Computed values

monoclinic Zr2SnPtS8 (C2/m, no. 12), 2D slab, 1L; PBE+D3(BJ); EA: 5.4 eV
orthorhombic Sb2S2BrI (Pmn21, no. 31), 2D slab, 2L; PBE0@PBE (remark: doubtful: the step to a band edge, which was taken from another method's bands, may not hold here); EA: 3.5 eV
rhombohedral La2IrAgSb2 (R3m, no. 160), (11-20) facet, 9.5 Å thin film; PBE; EA: 3.3 eV
alpha-quartz silicon dioxide (P3121, no. 152), (0001) facet, 9.1 Å thin film; PBE; EA: 4.7 eV; vs observed: SiO2 (phase not stated): electron affinity 0.9 eV
rhombohedral SnSb2Te4 (R-3m, no. 166), 2D slab, 1L; LDA; EA: 4.6 eV
delafossite copper indium oxide, (11-20) facet, 9.9 Å thin film; r2SCAN; EA: 4.0 eV
6H-CdI2 (P-3m1), sheet, 2 layers; r²SCAN+rVV10; EA: 3.9 eV
trigonal Al2NP (P3m1, no. 156), (11-20) facet, 8.7 Å thin film; r2SCAN; EA: 3.7 eV
monoclinic lanthanum tantalate (P21/c, no. 14), (001) facet, 3.8 Å thin film; PBEsol; EA: 1.6 eV
tetragonal LiBeAs (P4/nmm, no. 129), (100) facet, 5.6 Å thin film; PBE; EA: 3.8 eV
trigonal ordered Cd0.5Hg0.5Te (P3m1, no. 156), (11-20) facet, 9.2 Å thin film; optB86b-vdW; EA: 4.2 eV
cristobalite-like germanium diselenide (I-42d, no. 122), (110) facet, 14.3 Å thin film; PBE; EA: 4.6 eV
rhombohedral InGaO3 (R-3, no. 148), (0001) facet, 4.7 Å thin film; PBEsol; EA: 4.0 eV
orthorhombic Ga2AlAs3 (Imm2, no. 44), (010) facet, 18.1 Å thin film; PBE+D3; EA: 4.2 eV
trigonal Sc2AlN3 (P-3m1, no. 164), (10-10) facet, 10.8 Å thin film; r2SCAN; EA: 2.9 eV
3R-molybdenum diselenide, 2D slab, 1L; LDA; EA: 4.0 eV